Compound & Symmetry & Case & Functional & Remark & Result \\
\hline
ordered Ge$_{1.5}$Si$_{1.5}$N$_4$ & Cc & point defect V$_\text{Si}^{0}$ (site 1 of 3), 28 atoms per supercell, pure elements as reference & GGA-PBE & - & formation energy 11.17 eV \\
(11$\bar{2}$0) ordered In$_{0.8}$Ga$_{0.2}$P$_{0.6}$As$_{0.4}$ surface & R3m & 8.3 Å thick layer & LAK & - & ionization energy 5.44 eV \\
ordered AlP$_{0.75}$As$_{0.25}$ & P$\bar{4}$m2 & point defect V$_\text{P}^{0}$ (site 2 of 2), (001) biaxial strain ε = +1.5%, 32-atom cell, relative to the pure elements & r²SCAN & doubtful: it includes the strain energy of another functional's geometry & formation energy 4.81 eV \\
(100) tetragonal CsHF$_2$ surface & - & 9.2 Å thick layer & HSE06@PBE & - & computed lowest direct bandgap 8.340 eV \\
ordered W$_{0.5}$Mo$_{0.5}$N & Imm2 & - & PET-MAD-S 1.6 (machine-learned potential) & - & formation energy -0.32 eV atom⁻¹ \\
HfCo$_2$ & Fd$\bar{3}$m & point defect N$_\text{i}^{0}$, 24-atom host supercell, Hf-rich regime & PET-OMat-S (machine-learned potential) & - & formation energy -0.03 eV \\
WS$_2$ & - & two-dimensional crystal & HSEsol & - & electron affinity (EA) 3.65 eV \\
Zr$_2$CN & R$\bar{3}$m & - & GGA-PBEsol & - & atomic volume 12.3 Å3/atom \\